| crystal | symmetry | system | method | remark | result |
|---|---|---|---|---|---|
| MoSTe | - | sheet, +1% biaxial strain in its plane | PBE+SOC | - | theoretical Eg (direct) 1.204 eV |
| diniobium carbide (Nb₂C) | P3̄m1 | -1% biaxial strain in the (0001) plane | MACE-MPA-0 (machine-learned potential) | - | lowest optical phonon frequency at Γ (imaginary shown as negative) 156.4 1/cm |
| InGaAsSb | Pmm2 | -3% biaxial strain in the (001) plane | GGA-PBEsol | - | theoretical energy gap 0.00 eV |
| lead zirconate (PbZrO₃) | Pnma | - | GGA-PBEsol | doubtful: it includes the strain energy of another functional's geometry | energy per atom referenced to the Amm2 structure -3.32 meV per atom |
| AlGaO₃ | R3c | -0.5% uniaxial strain along [0001] | GGA-PBEsol | - | a 4.898 Å; c-axis lattice parameter 13.14 Å; mass density 5.280 g/cm^3; avg. NN distance rNN 1.885 Å; shortest O nearest-neighbour distance 1.877 Å; maximum first-shell bond length around oxygen 2.092 Å |
| Si3Ge5 | P-43m | +0.5% biaxial strain in the (001) plane | GGA-PBE | - | mass density 4.095 g/cm^3; avg. NN distance rNN 2.446 Å; shortest Si nearest-neighbour distance 2.441 Å; maximum first-shell bond length around silicon 2.442 Å; lattice strain Δd/d0 of the (001) planes -0.373 % |
| CaAl₂HfO₆ | P4/mmm | - | MS2 | doubtful: it includes the strain energy of another functional's geometry | formation energy -2.96 eV/atom |
| 2H-gallium phosphide | - | +2.4% uniaxial strain along [11-20], other dimensions held | GGA-PBEsol | - | avg. NN distance rNN 2.363 Å; shortest P nearest-neighbour distance 2.363 Å; maximum first-shell bond length around phosphorus 2.377 Å |
| molybdenum phosphide (MoP) | P6₃/mmc | +3% biaxial strain in the (10-10) plane, other dimensions held | PET-MAD-S 1.6 (machine-learned potential) | - | E(ε) − E(0) 41.11 meV per atom; half-trace of the in-plane stress tensor (compression negative) 14.51 GPa |
| YSc₂GaN₄ | P2/m | - | GGA-PBE | - | reciprocal of the direction-averaged inverse hole effective mass 0.351 m_0 |
| Ag₃Ni₃In₂Sb₂ | Pmm2 | - | GGA-PBE | doubtful: it includes the strain energy of another functional's geometry | formation energy 0.06 eV/atom |
| Zr₃Si₃N₈ | P6̄ | - | PET-OMat-S (machine-learned potential) | - | Voigt–Reuss–Hill shear modulus 37.46 GPa; Hill-averaged Young's modulus 102.5 GPa; C11 173.4 GPa; C12 125.4 GPa; C13 72.82 GPa; C33 283.3 GPa |